tetragonal VCo3Al2 (P4/mmm), +1.2% [001] uniaxial strain by HISS → density of states within about 0.2 eV of the Fermi level 0.338 states/eV per atom, spin polarisation near the Fermi level -20.51 %, largest spin moment on one atom 1.682 μB
orthorhombic Mg2Zn3S5 (Imm2) by GGA-PBEsol → lowest optical phonon at the zone centre (negative if imaginary) 64.77 cm⁻¹, mean lattice thermal conductivity at 300 K 13.29 W/(m K), mean lattice thermal conductivity at 300 K with a single isotope of each element 13.78 W/(m K)
Mo6PtAg (Pm-3) by PET-OMAD-S (machine-learned potential) → longitudinal speed of sound in a polycrystal 5.611 km/s, transverse speed of sound in a polycrystal 2.762 km/s, elastic Debye temperature 371.8 K
LiLa2AuO2Se2 (P-4m2) by r2SCAN+D3(BJ)-ATM → volume 19.1 Å³/atom